DFT results

At the RPBE level, Mn solute at the Σ5 (310)[001] STGB in bcc Mo (with 1.27 solute atoms per square nanometre) (remark: the same calculation in r2SCAN missed its lab check) shows an impurity segregation energy at its preferred segregation site, relative to its preferred site in bulk molybdenum (negative if bound) of -0.26 eV.